Calculated properties

## RuAl-on-RuAl(100) thermal ALD (Al-terminated starting surface, Ru₃(CO)₁₂ pulse then AlH(CH₃)₂ pulse), doses: 10 Pa for 2 s then 100 Pa for 10 s, with 5 s purges
a mean-field microkinetic model on r2SCAN+rVV10//rev-vdW-DF2 (worse than guessing on published processes) results
remark: this model missed its lab check; growth from the precursor alone may be false; the model has no sink for the precursor's carbon, so any that stays limits growth; some by-products' volatility is assumed; the cycles deposit an excess of the co-reactant's metal, with solid Al2O3 favoured; the co-reactant alone keeps depositing its own metal
net Al growth per cycle at 400 °C: 61 atoms/nm²
net Ru growth per cycle at 400 °C: 0.0051 atoms/nm²

## thermal atomic layer deposition of Ni₂Al₃ from Ni(CH₂CHCH₂)₂, followed by AlCl₃ and then H₂, on the Al-terminated Ni₂Al₃(101̄1) surface, doses: 10 Pa for 2 s then 100 Pa for 10 s then 100 Pa for 10 s, with 5 s purges
a mean-field microkinetic model on RPBE//rev-vdW-DF2 (worse than guessing on published processes) results
remark: this model missed its lab check; growth from the precursor alone may be false; the precursor already loosens a ligand as it lands; the model has no sink for the precursor's carbon, so any that stays limits growth; saturation is unsure, as dense layers rebuild the surface; no growth of Ni2Al3; that may be false, as this functional puts deposition too far uphill
net Al growth per cycle at 100 °C: 0.00 atoms/nm²
net Ni growth per cycle at 100 °C: 0.00 atoms/nm²
net Al growth per cycle at 200 °C: 0.00 atoms/nm²
net Ni growth per cycle at 200 °C: 0.00 atoms/nm²

## thermal CoAl ALD (substrate: Al/Co-terminated CoAl(110), first pulse: CoCl₂, second pulse: Al(CH₃CH(CH₂)CH₃)3), doses: 10 Pa for 2 s then 100 Pa for 10 s, with 5 s purges
a mean-field microkinetic model on optB88-vdW//rev-vdW-DF2 (worse than guessing on published processes) results
remark: this model missed its lab check; growth may be false or begin too cold, as the functionals may put it too far downhill; growth from the precursor alone may be false; no growth of CoAl, with solid C favoured
net Al growth per cycle at 400 °C: 0.00 atoms/nm²
net Co growth per cycle at 400 °C: 0.00 atoms/nm²

## thermal ALD of CuAl on Al/Cu-terminated η2-CuAl(001) (axes b < c < a) from Cu(dmap)2, then Al(CH3CH(CH2)CH3)3, doses: 10 Pa for 2 s then 100 Pa for 10 s, with 5 s purges, dmap: 1-dimethylamino-2-propoxide
a mean-field microkinetic model on rev-vdW-DF2 (worse than guessing on published processes) results
remark: this model missed its lab check; growth from the precursor alone may be false; the precursor already loosens a ligand as it lands; the model has no sink for the precursor's carbon, so any that stays limits growth; saturation is unsure, as dense layers rebuild the surface; unlimited, CVD-like growth from an endless supply of gas, off the film's composition, with solid C favoured; the co-reactant alone keeps depositing its own metal
net Al growth per cycle at 400 °C: 1.1e+06 atoms/nm²
net Cu growth per cycle at 400 °C: 970 atoms/nm²

## thermal (non-plasma) ALD process for ZrAl₃ on Al-terminated D0_23 ZrAl₃(110) with sequential ZrF₄ and Al(CH₃)₃ exposures, doses: 10 Pa for 2 s then 100 Pa for 10 s, with 5 s purges
a mean-field microkinetic model on rev-vdW-DF2 (worse than guessing on published processes) results
remark: this model missed its lab check; saturation is unsure, as dense layers rebuild the surface; the cycles deposit an excess of the co-reactant's metal, with solid C favoured; the co-reactant alone keeps depositing its own metal
net Al growth per cycle at 400 °C: 3.9 atoms/nm²
net Zr growth per cycle at 400 °C: 0.00 atoms/nm²

## Al₃Ti-on-Al₃Ti(110) thermal ALD (Al-terminated starting surface, Ti(CH₃)Cl₃ pulse then Al(C₂H₅)₃ pulse), doses: 10 Pa for 2 s then 100 Pa for 10 s, with 5 s purges
a mean-field microkinetic model on RPBE//rev-vdW-DF2 (worse than guessing on published processes) results
remark: this model missed its lab check; growth from the precursor alone may be false; the model has no sink for the precursor's carbon, so any that stays limits growth; saturation is unsure, as dense layers rebuild the surface; unlimited, CVD-like growth from an endless supply of gas, off the film's composition; the amount may depend on the film's assumed reach
net Al growth per cycle at 400 °C: 80 atoms/nm²
net Ti growth per cycle at 400 °C: 79 atoms/nm²

## thermal ALD of CuAl2 on Al/Cu-terminated θ-CuAl2(101) from Cu(P(CH3)3)Cp, then Al(CH3)3, then H2, doses: 10 Pa for 2 s then 100 Pa for 10 s then 100 Pa for 10 s, with 5 s purges
a mean-field microkinetic model on optB88-vdW//rev-vdW-DF2 (worse than guessing on published processes) results
remark: this model missed its lab check; the precursor already loosens a ligand as it lands; the model has no sink for the precursor's carbon, so any that stays limits growth; saturation is unsure, as dense layers rebuild the surface; self-limited growth, off the film's composition; the amount may depend on the film's assumed reach
net Al growth per cycle at 400 °C: 12 atoms/nm²
net Cu growth per cycle at 400 °C: 20 atoms/nm²

## thermal ALD of Al3Sc on Al/Sc-terminated Al3Sc(111) from ScCp2Cl, then AlH3(N(CH3)3), doses: 10 Pa for 2 s then 100 Pa for 10 s, with 5 s purges
a mean-field microkinetic model on optB88-vdW//rev-vdW-DF2 (worse than guessing on published processes) results
remark: this model missed its lab check; the model has no sink for the precursor's carbon, so any that stays limits growth; saturation is unsure, as dense layers rebuild the surface; the cycles deposit an excess of the co-reactant's metal, with solid AlN favoured; the co-reactant alone keeps depositing its own metal
net Al growth per cycle at 400 °C: 43000 atoms/nm²